DFT results

HfAuAl (space group P-6m2) by LDA → density of states within about 0.2 eV of the Fermi level 0.526 states/eV per atom, mean Fermi velocity 4.784 10⁵ m/s
Pb2AsI (space group R3m) by MS2 → density of states within about 0.2 eV of the Fermi level 0.059 states/eV per atom
CuZr2Sb3 (space group P-4m2) by rSCAN → density of states within about 0.2 eV of the Fermi level 0.495 states/eV per atom
Hf3Si2 (space group P4/mbm), biaxially strained by -3% in the (110) plane by LAK → density of states within about 0.2 eV of the Fermi level 0.580 states/eV per atom
WNb (space group P2_1/m) by PBEsol → density of states within about 0.2 eV of the Fermi level 0.642 states/eV per atom, mean Fermi velocity 6.346 10⁵ m/s, Drude plasma energy (mean over directions) 7.741 eV, resistivity times mean free path, ρλ (mean over directions) 7.158 10⁻¹⁶ Ω m²
TiNbN2 (space group Pmma) by MS-B86bl → density of states within about 0.2 eV of the Fermi level 0.468 states/eV per atom
Ta2NiPdAl2 (space group C2/m) by r2SCAN → density of states within about 0.2 eV of the Fermi level 0.720 states/eV per atom
W2B (space group I4/mcm), biaxially strained by -0.75% in the (110) plane by r2SCAN → density of states within about 0.2 eV of the Fermi level 0.529 states/eV per atom, energy relative to the unstrained cell 2.706 meV/atom, mean in-plane stress, positive in tension -4.934 GPa
ScZrSnC (space group P-3m1) by r2SCAN-L → density of states within about 0.2 eV of the Fermi level 0.447 states/eV per atom
TiWAlC (space group P-3m1) by optB86b-vdW → density of states within about 0.2 eV of the Fermi level 0.351 states/eV per atom
Ti2ZrS4Se2 (space group P3m1), biaxially strained by +1% in the (0001) plane by LDA → density of states within about 0.2 eV of the Fermi level 0.254 states/eV per atom, energy relative to the unstrained cell 1.702 meV/atom, mean in-plane stress, positive in tension 1.537 GPa
Hf4InC2Se (space group P-6m2) by AM05 → density of states within about 0.2 eV of the Fermi level 0.179 states/eV per atom
ScAgNiSn (space group F-43m) by r2SCAN → density of states within about 0.2 eV of the Fermi level 0.387 states/eV per atom, mean Fermi velocity 4.581 10⁵ m/s, Drude plasma energy (mean over directions) 3.659 eV, resistivity times mean free path, ρλ (mean over directions) 18.04 10⁻¹⁶ Ω m²
B20 NiSi, biaxially strained by -3% in the (001) plane by PBEsol → density of states within about 0.2 eV of the Fermi level 0.280 states/eV per atom, energy relative to the unstrained cell 9.177 meV/atom, mean in-plane stress, positive in tension -4.097 GPa
Ni2B (space group I4/mcm), +1% biaxial strain in the (001) plane by LAK → density of states within about 0.2 eV of the Fermi level 0.614 states/eV per atom
ordered Hg0.8Cd0.2S0.6Se0.4 (space group I4mm) by PBEsol → density of states within about 0.2 eV of the Fermi level 0.411 states/eV per atom
ordered SrRu2GeAs0.5P0.5 (space group Amm2), biaxially strained by -1% in the (100) plane by PBEsol → density of states within about 0.2 eV of the Fermi level 0.446 states/eV per atom, energy relative to the unstrained cell 2.437 meV/atom, mean in-plane stress, positive in tension -2.204 GPa
PdNiAuIn (space group Pmmm), biaxially strained by -1% in the (001) plane by AM05 → density of states within about 0.2 eV of the Fermi level 0.283 states/eV per atom, energy relative to the unstrained cell 2.418 meV/atom, mean in-plane stress, positive in tension -2.497 GPa
Sn4CO (space group P2/m) by MS0 → density of states within about 0.2 eV of the Fermi level 0.291 states/eV per atom
ordered Zr0.5Ti1.5C (space group Pm) by LDA → density of states within about 0.2 eV of the Fermi level 0.552 states/eV per atom
SrMg6Y (space group P4/mmm) by SCAN+rVV10 → density of states within about 0.2 eV of the Fermi level 0.753 states/eV per atom
CaLaPd2As2 (space group P-3m1), +3.6% uniaxial strain along [11-20] by r2SCAN → density of states within about 0.2 eV of the Fermi level 0.285 states/eV per atom, uniaxial stress, positive in tension 3.780 GPa
Ag2NiAl3 (space group P4/mmm) by r2SCAN → density of states within about 0.2 eV of the Fermi level 0.199 states/eV per atom, Drude plasma energy (mean over directions) 6.138 eV, Drude plasma energy (in the basal plane) 6.453 eV, Drude plasma energy (along c) 5.454 eV, resistivity times mean free path, ρλ (mean over directions) 15.21 10⁻¹⁶ Ω m², resistivity times mean free path, ρλ (in the basal plane) 13.77 10⁻¹⁶ Ω m²
Nb3Cu2 (space group I4/mmm) by HSE06 → density of states within about 0.2 eV of the Fermi level 0.441 states/eV per atom
NiAuAgIn (space group I-4m2) by HSE06 → density of states within about 0.2 eV of the Fermi level 0.375 states/eV per atom, mean Fermi velocity 8.905 10⁵ m/s, shear modulus (Hill average) 24.59 GPa, Young's modulus (Hill average) 69.16 GPa, elastic constant C11 135.6 GPa, elastic constant C12 110.6 GPa
Ca2PtAu (space group Fm-3m) by WC → density of states within about 0.2 eV of the Fermi level 0.468 states/eV per atom, mean Fermi velocity 6.943 10⁵ m/s
LaCo2SiGe (space group I4mm) by WC → density of states within about 0.2 eV of the Fermi level 0.814 states/eV per atom
GeMoTe3 (space group R-3) by LDA (remark: doubtful: a missing or small moment may come from starting with too little spin, or none) → density of states within about 0.2 eV of the Fermi level 1.117 states/eV per atom, largest spin moment on one atom 0.000 μB
CdPt5As (space group P4/mmm) by TM → density of states within about 0.2 eV of the Fermi level 0.454 states/eV per atom
LiAg2Si (space group Fm-3m), using the LiCu2Si cell parameters by WC → density of states within about 0.2 eV of the Fermi level 0.193 states/eV per atom, mean Fermi velocity 12.44 10⁵ m/s
ZnMoN2 (space group P6_3mc), biaxially strained by +2% in the (10-10) plane by LDA → density of states within about 0.2 eV of the Fermi level 0.040 states/eV per atom
Ti2NbV2Fe (space group C2/m), -4.5% biaxial strain in the (100) plane, other dimensions held by PBEsol (remark: doubtful: the average over energy may be far from the value at the Fermi level itself, and can even change the other way) → density of states within about 0.2 eV of the Fermi level 0.779 states/eV per atom